| crystal | theory | remark | segregation energy from its most stable site in bulk Rh (negative if bound) [eV] |
|---|---|---|---|
| W diffusion along the Σ3 (111)[1-10] symmetric tilt grain boundary in fcc Rh | PBEsol | the same calculation in r2SCAN missed its lab check | -0.07 |